First-principles data

A neutral Te antisite on the Se site (site 2 of 2) in Zn₆Se₅Te (P31m) (36-atom simulation cell) was studied in PBEsol+D3(BJ), where its calculated maximum bandgap in the neighbourhood of the Fermi energy equals 1.044 eV and its calculated gap between the highest occupied and lowest unoccupied levels equals 1.044 eV.

Within HSE06+D3(BJ), Sb₂AsS₂ (C2/m) is found to have a calculated maximum bandgap in the neighbourhood of the Fermi energy of 0.336 eV and a calculated gap between the highest occupied and lowest unoccupied levels of 0.336 eV.

A neutral Si interstitial in Sn2Si4C5Ge (P2) (24-atom cell) was studied in mBJ, where its calculated maximum bandgap in the neighbourhood of the Fermi energy equals 0.396 eV and its calculated gap between the highest occupied and lowest unoccupied levels equals 0.396 eV.

In₂GeSiO₇ (Cm) was studied in r²SCAN+rVV10, where its calculated maximum bandgap in the neighbourhood of the Fermi energy equals 3.140 eV and its calculated gap between the highest occupied and lowest unoccupied levels equals 3.140 eV.

Within r²SCAN+D3(BJ), a neutral Te antisite on the Sb site (site 4 of 5) in BiSb₅Se₂Te₇ (P3m1) (45-atom simulation cell) is found to have a calculated maximum bandgap in the neighbourhood of the Fermi energy of 0.317 eV and a calculated gap between the highest occupied and lowest unoccupied levels of 0.000 eV.

Ge3Si (Pm) was studied in vdW-DF2, where its calculated maximum bandgap in the neighbourhood of the Fermi energy equals 0.255 eV and its calculated gap between the highest occupied and lowest unoccupied levels equals 0.255 eV.

Within HSE12, RbAgO₂ (Pmmm) is found to have a calculated maximum bandgap in the neighbourhood of the Fermi energy of 2.782 eV and a calculated gap between the highest occupied and lowest unoccupied levels of 2.782 eV.

Within r2SCAN, Mg₃GeSi₄N₈ (C2) is found to have a calculated maximum bandgap in the neighbourhood of the Fermi energy of 1.292 eV and a calculated gap between the highest occupied and lowest unoccupied levels of 0.241 eV.

Ga substituting for Ge (next to 2 Ge and 2 Si) in Sn₂Ge₃Si₇ (Cm) (substitution level 1/9) was studied in optB88-vdW, where its calculated maximum bandgap in the neighbourhood of the Fermi energy equals 0.330 eV and its calculated gap between the highest occupied and lowest unoccupied levels equals 0.000 eV.

Within HSE06, a neutral missing Ga atom (site 2 of 3) in ordered Sc₀.₅In₀.₁₂₅Ga₀.₃₇₅N (P3m1) (48-atom simulation cell) (remark: doubtful: the cells may differ in a second way, such as a distortion that only some of them made, so their differences needn't come from the stated change) is found to have a calculated maximum bandgap in the neighbourhood of the Fermi energy of 0.909 eV and a calculated gap between the highest occupied and lowest unoccupied levels of 0.350 eV.

Within TASK, F substituting for O in CsZn₂BO₃Cl₂ (R32) (substitution level 1/12) is found to have a calculated maximum bandgap in the neighbourhood of the Fermi energy of 5.726 eV and a calculated gap between the highest occupied and lowest unoccupied levels of 0.000 eV.

Within HLE16, Co substituting for Zn in wurtzite zinc monoxide (substitution level 1/24) (remark: doubtful) is found to have a calculated maximum bandgap in the neighbourhood of the Fermi energy of 1.487 eV. In the lab, undoped ZnO (P63mc) shows a band gap of 3.2 eV (bulk).